{"compound": "slab model of the tetragonal ZrO2 (110) surface (P42/nmc, free-standing, 8 cation layers)", "system": "2 O removed from each face of the 26 Å² slab cell with 2 F added for each one, indexed using cell edges of 3.6, 3.6 and 5.2 Å", "method": "PBEsol on r²SCAN+rVV10 geometries", "remark": "not checked against measurements; the bare film is only metastable; it may have no barrier to the lower form; only metastable", "oxygen-to-fluorine substitution energy of the bare film per O replaced by 2 F (reactant HF, byproduct H2O, negative if favorable) [eV]": -2.465}
{"compound": "a free-standing (101) film of 8 cation layers cut from polar orthorhombic (Pca21) Hf0.5Zr0.5O2", "system": "polar axis c, Hf and Zr in alternate planes, with 1 H2O taken up on each face and 1 × (H⁺ taken off on the positive face and H⁺ added on the negative face) per 37 Å² cell", "method": "r²SCAN+rVV10", "remark": "not checked against measurements; the bare film is only metastable", "change in total energy per cell when the adsorbate-free film takes up H2O (negative if stabilizing) [eV]": -5.296}
{"compound": "freestanding (011)-oriented HfO2 thin film 8 cation layers thick, cut from the ferroelectric orthorhombic Pca2_1 phase", "system": "polar axis [001], NH occupying surface O sites at a coverage of 1 per 37 Å² on each face", "method": "r²SCAN on r²SCAN+rVV10 geometries", "remark": "not checked against measurements; includes the effect of the field from its faces' net charge; the bare film is only metastable; it may have no barrier to the lower form; only metastable", "total-energy change per substitution of NH for O on the bare film, with uptake of NH3 and release of H2O (negative when energetically favoured) [eV]": 1.088}